{"compound": "I4/mmm Mn3Ga(001) on Pm-3m VIr3(100)", "method": "r²SCAN+rVV10", "work of separation [J/m²]": 6.24, "minimum atom–atom distance between film and substrate [Å]": 2.65, "interfacial contact potential [eV]": -0.997}
{"compound": "tetragonal ZrO2 (101) with a NbSi2 (10-10) overlayer", "method": "r²SCAN+rVV10", "remark": "this method failed a lab check: work of separation", "work of separation [J/m²]": 1.62}
{"compound": "monoclinic ZrO2 (11-1) with an AuSn4 (010) overlayer, lattice match 2", "method": "r²SCAN+rVV10 with HSE06 band edges", "remark": "this method failed a lab check: a barrier's change between two metals on one substrate", "Schottky barrier to the conduction band [eV]": 1.24, "Schottky barrier to the valence band [eV]": 3.96}
{"compound": "WC (10-10) with a Li (110) overlayer, lattice match 4", "method": "r²SCAN+rVV10", "work of separation [J/m²]": 2.71, "minimum atom–atom distance between film and substrate [Å]": 2.04, "interfacial contact potential [eV]": -2.10}